Q: What does PBEsol give for the FeSn4(101) surface (space group P4/mcc) (film 8.5 angstroms in thickness)?
A: The mean nearest-neighbour (NN) spacing is 2.544 Å, the height difference between the highest and lowest nuclei in the film is 7.154 Å and the shortest interatomic distance is 2.402 Å.

Task: estimate the r²SCAN result for the Sc3As2S(10-10) surface (space group P-3m1) (film 13.1 angstroms in thickness).
Answer: mean nearest-neighbour (NN) spacing 2.608 Å, height difference between the highest and lowest nuclei in the film 12.24 Å and shortest interatomic distance 2.499 Å

Task: estimate the r²SCAN result for the (11-20) surface of 4H-Ag (space group P63/mmc) (4.3 Å film).
Answer: mean nearest-neighbour (NN) spacing 2.812 Å, height difference between the highest and lowest nuclei in the film 2.794 Å and shortest interatomic distance 2.768 Å

Task: estimate the PBEsol result for a thin (110)-oriented layer of TiMo2 (ca. 11 Å thick, outermost titanium exchanged for aluminum).
Answer: mean nearest-neighbour (NN) spacing 2.605 Å, thickness t measured between outermost atomic centres 8.729 Å and distance from a substituent to the closest unsubstituted atom of the slab 2.719 Å

Q: What does r²SCAN give for the BaPdInSn2(100) surface (space group I4mm) (film 7.3 angstroms in thickness)?
A: The mean nearest-neighbour (NN) spacing is 2.865 Å, the height difference between the highest and lowest nuclei in the film is 5.097 Å and the shortest interatomic distance is 2.607 Å.

Task: estimate the PBEsol result for a (001) film of CoNi2Al2 (about 7 Å thick (on the ordered crystal's own axes), with Pt for the outermost Ni).
Answer: mean nearest-neighbour (NN) spacing 2.500 Å, thickness t measured between outermost atomic centres 6.160 Å and distance from a substituent to the closest unsubstituted atom of the slab 2.545 Å

Task: estimate the PBEsol result for the Ti4MnBi2(101) surface (space group I4/mcm) (film 8.9 angstroms in thickness).
Answer: mean nearest-neighbour (NN) spacing 2.476 Å, height difference between the highest and lowest nuclei in the film 7.730 Å and shortest interatomic distance 1.842 Å

Task: estimate the r²SCAN result for the CaCuIn(10-10) surface (space group P-62m) (film 12.7 angstroms in thickness).
Answer: mean nearest-neighbour (NN) spacing 2.817 Å, height difference between the highest and lowest nuclei in the film 11.50 Å and shortest interatomic distance 2.695 Å

Task: estimate the r²SCAN result for the Hf6CoPd2(010) surface (space group Amm2) (film 20.6 angstroms in thickness).
Answer: mean nearest-neighbour (NN) spacing 2.652 Å, height difference between the highest and lowest nuclei in the film 18.70 Å and shortest interatomic distance 2.510 Å

Q: What does r²SCAN give for the (110) surface of La5Ag4Cu (space group P4/mmm) (7.8 Å film)?
A: The mean nearest-neighbour (NN) spacing is 3.147 Å, the height difference between the highest and lowest nuclei in the film is 5.427 Å and the shortest interatomic distance is 2.926 Å.

Q: What does PBEsol give for the (010) surface of Co2PtNi4 (space group Imm2) (3.5 Å film)?
A: The mean nearest-neighbour (NN) spacing is 2.378 Å, the height difference between the highest and lowest nuclei in the film is 1.864 Å and the shortest interatomic distance is 2.343 Å.

Task: estimate the r²SCAN result for the Ba2SrSb2(11-20) surface (space group P-3m1) (film 8.6 angstroms in thickness).
Answer: mean nearest-neighbour (NN) spacing 3.367 Å, height difference between the highest and lowest nuclei in the film 6.386 Å and shortest interatomic distance 3.323 Å

Q: What does HSE06 give for the In2Al3P3As2(100) surface (space group Imm2) (film 8.1 angstroms in thickness)?
A: The mean nearest-neighbour (NN) spacing is 2.403 Å, the height difference between the highest and lowest nuclei in the film is 7.135 Å and the shortest interatomic distance is 2.328 Å.

Task: estimate the r²SCAN+rVV10 result for an ultrathin sheet of ZrSnSe4 (space group Imm2) (2L).
Answer: mean nearest-neighbour (NN) spacing 2.588 Å, thickness t measured between outermost atomic centres 11.94 Å and mean interlayer spacing ⟨d⟩ 7.562 Å

Task: estimate the PBEsol result for the (010) surface of Y2CuGe6 (space group Amm2) (8.0 Å film).
Answer: mean nearest-neighbour (NN) spacing 2.538 Å, height difference between the highest and lowest nuclei in the film 6.671 Å and shortest interatomic distance 2.336 Å

Q: What does r²SCAN give for the TaV2N(010) surface (space group C2/m) (film 8.7 angstroms in thickness)?
A: The mean nearest-neighbour (NN) spacing is 2.009 Å, the height difference between the highest and lowest nuclei in the film is 6.751 Å and the shortest interatomic distance is 1.944 Å.